Simulation summary

Q: What does r2SCAN+rVV10 give for monoclinic C$_{15}$H$_{11}$Br$_{2}$MnN$_{3}$ (C2/c)?
A: The magnetic moment is 0.0 Bohr magnetons per atom.

Task: estimate the DFT-r2SCAN result for rhombohedral Ba$_{7}$Ga(BO$_{3}$)$_{6}$ (R-3).
Answer: magnetic moment 0.0 Bohr magnetons per atom

Q: What does r2SCAN+U give for La4CuNiO8 (C2/m)?
A: The magnetic moment is 0.0 Bohr magnetons per atom.

Q: What does DFT-r2SCAN give for Nb3Ru4Ga (R-3m)?
A: The magnetic moment is 0.1 Bohr magnetons per atom.

Task: estimate the r2SCAN+U+rVV10 result for Mn5SnCl12 (C2/m).
Answer: magnetic moment 0.3 Bohr magnetons per atom

Task: estimate the r2SCAN+rVV10 result for triclinic Tc(HF$_{2}$)F$_{4}$ (P-1).
Answer: magnetic moment 0.2 Bohr magnetons per atom

Task: estimate the DFT-r2SCAN result for tetragonal CaEuH$_{2}$Cl$_{2}$ (P4mm).
Answer: magnetic moment 1.2 Bohr magnetons per atom

Task: estimate the DFT-r2SCAN result for monoclinic Na$_{2}$MgRh$_{2}$O$_{6}$ (C2/m).
Answer: magnetic moment 0.0 Bohr magnetons per atom

Q: What does DFT-r2SCAN give for Gd3CCl3 (I4132)?
A: The magnetic moment is 0.0 Bohr magnetons per atom.

Q: What does r2SCAN+U give for MgZnNiMnTi4O12 (P1)?
A: The magnetic moment is 0.0 Bohr magnetons per atom.

Task: estimate the DFT-r2SCAN result for NbNi9In2 (P4/mmm).
Answer: magnetic moment 0.1 Bohr magnetons per atom

Task: estimate the DFT-r2SCAN result for hexagonal GdZnAl (P6$_{3}$/mmc).
Answer: magnetic moment 2.5 Bohr magnetons per atom

Task: estimate the DFT-r2SCAN result for cubic Ag$_{3}$ZrF$_{8}$ (Pm-3m).
Answer: magnetic moment 0.1 Bohr magnetons per atom

Q: What does DFT-r2SCAN give for monoclinic MnAg$_{2}$Au$_{6}$ (C2/m)?
A: The magnetic moment is 0.5 Bohr magnetons per atom.

Task: estimate the DFT-r2SCAN result for ScAm2NbO6 (P21/c).
Answer: magnetic moment 0.0 Bohr magnetons per atom

Q: What does DFT-r2SCAN give for tetragonal Ba$_{4}$AgIn$_{3}$ (P4/mmm)?
A: The magnetic moment is 0.0 Bohr magnetons per atom.

Task: estimate the r2SCAN+rVV10 result for trigonal Mn$_{2}$TiS$_{6}$ (P-3m1).
Answer: magnetic moment 0.7 Bohr magnetons per atom

Q: What does DFT-r2SCAN give for monoclinic Gd$_{8}$Sn$_{3}$O$_{8}$ (C2/m)?
A: The magnetic moment is 0.0 Bohr magnetons per atom.

Q: What does r2SCAN+U give for monoclinic Li$_{3}$FeIn$_{2}$O$_{6}$ (C2/m)?
A: The magnetic moment is 0.0 Bohr magnetons per atom.

Q: What does DFT-r2SCAN give for TiAu3 (Pmmn)?
A: The magnetic moment is 0.0 Bohr magnetons per atom.

Q: What does r2SCAN+U give for ZnMn2GaO6 (P1)?
A: The magnetic moment is 0.7 Bohr magnetons per atom.

Task: estimate the DFT-r2SCAN result for cubic Ni$_{3}$PdO (Pm-3m).
Answer: magnetic moment 0.4 Bohr magnetons per atom

Q: What does DFT-r2SCAN give for tetragonal Mg$_{4}$ZrPd$_{5}$ (P4/mmm)?
A: The magnetic moment is 0.0 Bohr magnetons per atom.

Q: What does r2SCAN+U give for Sr2MnIrO6 (I4/m)?
A: The magnetic moment is 0.0 Bohr magnetons per atom.

Q: What does DFT-r2SCAN give for hexagonal Sc$_{2}$Mn$_{3}$Si (P6$_{3}$/mmc)?
A: The magnetic moment is 0.5 Bohr magnetons per atom.

Task: estimate the DFT-r2SCAN result for tetragonal TiCo$_{4}$Ga$_{3}$ (I4/mmm).
Answer: magnetic moment 0.0 Bohr magnetons per atom

Task: estimate the r2SCAN+U result for MnAmSbO6 (P-31c).
Answer: magnetic moment 1.0 Bohr magnetons per atom

Q: What does r2SCAN+rVV10 give for Na3Bi3PaTe8 (R-3m)?
A: The magnetic moment is 0.0 Bohr magnetons per atom.

Q: What does DFT-r2SCAN give for monoclinic CrNi$_{5}$Ir$_{6}$ (C2/m)?
A: The magnetic moment is 0.0 Bohr magnetons per atom.

Task: estimate the r2SCAN+rVV10 result for trigonal CeAcUS$_{6}$ (P-31c).
Answer: magnetic moment 0.1 Bohr magnetons per atom

Task: estimate the r2SCAN+rVV10 result for monoclinic Tl$_{2}$NbBr$_{2}$Cl$_{4}$ (C2/m).
Answer: magnetic moment 0.0 Bohr magnetons per atom

Q: What does DFT-r2SCAN give for Mn3Pd12Si (P4/mmm)?
A: The magnetic moment is 0.9 Bohr magnetons per atom.